Calculated properties

Bi2AgS3Cl (P2_1/m, No. 11) by r2SCAN => mean Bader basin volume (Ag) 18.3 Å³, mean Bader basin volume (Bi) 22.5 Å³, mean Bader basin volume (S) 24.9 Å³, mean Bader basin volume (Cl) 27.5 Å³
C16H15FO4 (P-1, No. 2) by r2SCAN+rVV10 => mean Bader basin volume (C) 8.8 Å³, mean Bader basin volume (H) 6.4 Å³, mean Bader basin volume (O) 15.8 Å³, mean Bader basin volume (F) 15.6 Å³